zirconium mononitride (P6_3/mmc), under biaxial strain of -3% in the (0001) plane by DFT (PBEsol) -> lowest optical phonon at the zone centre (negative if imaginary) 193.7 cm⁻¹
SbSi2TaO8 (I-4m2) by MACE-MPA-0 (machine-learned potential) -> lowest optical phonon at the zone centre (negative if imaginary) 98.58 cm⁻¹
PZT 50/50 (P4/mmm), keeping the Ba2ZrTiO6 lattice by DFT (PBEsol) -> lowest optical phonon at the zone centre (negative if imaginary) -288.3 cm⁻¹
CsIF2 (R-3m) by SevenNet-0 (machine-learned potential) -> lowest optical phonon at the zone centre (negative if imaginary) 51.65 cm⁻¹
2H-indium(III) arsenide, +1% biaxial strain parallel to (11-20), zero out-of-plane strain by DFT-LDA -> lowest optical phonon at the zone centre (negative if imaginary) 40.67 cm⁻¹
W5GeSi9 (Fmm2) by PET-MAD-S 1.6 (machine-learned potential) -> lowest optical phonon at the zone centre (negative if imaginary) 100.3 cm⁻¹
trigonal Te (P3121) by DFT-LDA -> lowest optical phonon at the zone centre (negative if imaginary) 80.10 cm⁻¹
Ga4TeSeS2 (P3m1), under biaxial strain of -3% in the (0001) plane by PBE+D3(BJ) -> lowest optical phonon at the zone centre (negative if imaginary) 20.77 cm⁻¹
CoAgRuTa (Pmmm) by PET-OMat-S (machine-learned potential) -> lowest optical phonon at the zone centre (negative if imaginary) 90.33 cm⁻¹
antifluorite disodium oxide, under biaxial strain of +0.8% in the (110) plane by DFT (PBEsol) -> lowest optical phonon at the zone centre (negative if imaginary) 232.0 cm⁻¹, mean electronic relative permittivity 3.257, long-wavelength refractive index (mean over directions) 1.805
potassium lutetium sulfide (R-3m) by DFT (PBEsol) -> lowest optical phonon at the zone centre (negative if imaginary) 99.80 cm⁻¹, mean electronic relative permittivity 5.156, long-wavelength refractive index (mean over directions) 2.271, birefringence (extraordinary less ordinary index) -0.315
InGaSe2 (P63mc) by PBE+D3(BJ) -> lowest optical phonon at the zone centre (negative if imaginary) 18.90 cm⁻¹
CdSiMoO6 (P312), +3.6% strain along [1-100], no Poisson relaxation by DFT (PBEsol) -> lowest optical phonon at the zone centre (negative if imaginary) -43.19 cm⁻¹, mean electronic relative permittivity 5.481, long-wavelength refractive index (mean over directions) 2.341
rutile stannic oxide (P4_2/mnm), under biaxial strain of -1.2% in the (110) plane by PET-MAD-S 1.6 (machine-learned potential) -> lowest optical phonon at the zone centre (negative if imaginary) 90.34 cm⁻¹
Cd3S2Se (P3m1) by PET-OMAD-S (machine-learned potential) -> lowest optical phonon at the zone centre (negative if imaginary) 30.89 cm⁻¹
tantalum arsenide (I4_1md), under biaxial strain of -0.5% in the (001) plane by DFT (PBE) -> lowest optical phonon at the zone centre (negative if imaginary) 119.9 cm⁻¹
Sb (I41/amd) by DFT (PBE) -> lowest optical phonon at the zone centre (negative if imaginary) 59.95 cm⁻¹
GaBP2 (R3m), -1.5% biaxial strain in the (0001) plane by r2SCAN meta-GGA -> lowest optical phonon at the zone centre (negative if imaginary) 138.3 cm⁻¹
SnSiGe2 (R3m) by vdW-DF2 -> lowest optical phonon at the zone centre (negative if imaginary) 49.58 cm⁻¹
CaBaSi4 (P2/m) by PET-OMAD-S (machine-learned potential) -> lowest optical phonon at the zone centre (negative if imaginary) 106.5 cm⁻¹
cobalt dibromide, 2D form by PET-OMat-S (machine-learned potential) -> lowest optical phonon at the zone centre (negative if imaginary) 87.12 cm⁻¹
Pd4PtFeMn2 (Pmm2) by MACE-MPA-0 (machine-learned potential) (remark: not the ground state) -> lowest optical phonon at the zone centre (negative if imaginary) 88.77 cm⁻¹
hcp Cu (P63/mmc) by DFT (PBEsol) -> lowest optical phonon at the zone centre (negative if imaginary) 108.1 cm⁻¹
WSTe, 2D form, -0.5% equibiaxial in-plane strain by Stillinger-Weber (force field) -> lowest optical phonon at the zone centre (negative if imaginary) 141.3 cm⁻¹